{"formula": "orthorhombic aluminium antimonate (AlSbO4)", "sg": "Cmm2, no. 35", "case": "gap: G0W0, wavelength: 589, thickness: 500", "xc": "r2SCAN with independent particles and G0W0's gap, where absorption reaches 1 per μm", "remark": "1.96 eV above the gap", "photon energy at which the absorption coefficient reaches 1 μm⁻¹ [eV]": 4.26}
{"formula": "orthorhombic CuYO3", "sg": "Pnma, no. 62", "xc": "r2SCAN+U with independent particles and r2SCAN+U's gap, where absorption reaches 1 per μm", "photon energy at which the absorption coefficient reaches 1 μm⁻¹ [eV]": 0.82}
{"formula": "triclinic La2Pb4O7", "sg": "P-1, no. 2", "xc": "r2SCAN with independent particles and HSE06's gap, where absorption reaches 1 per μm", "remark": "by direct transitions alone, 0.26 eV above the indirect gap", "photon energy at which the absorption coefficient reaches 1 μm⁻¹ [eV]": 2.66}
{"formula": "tetragonal InKTe2", "sg": "I4/mcm, no. 140", "xc": "r2SCAN with independent particles and HSE06's gap, where absorption reaches 1 per μm", "remark": "by direct transitions alone, 0.78 eV above the indirect gap", "photon energy at which the absorption coefficient reaches 1 μm⁻¹ [eV]": 2.50}